Calculated properties

We ran r2SCAN+rVV10 on hexafluoroacetylacetone (enol) adsorbed on amorphous SiO2 with 4.1 Si-CH3 per nm² (coverage 0.69 per nm², intact) (remark: one small patch, and a learned potential made the glass; at best metastable, as a reacted form is lower in r2SCAN+rVV10) and found that its distortion energy of the surface on adsorption is 0.07 eV, its adsorbate distortion energy is 0.07 eV, its adsorbate-surface interaction energy E_int at the adsorbed geometry is -0.86 eV and its non-local van der Waals contribution to the adsorption energy is -0.67 eV.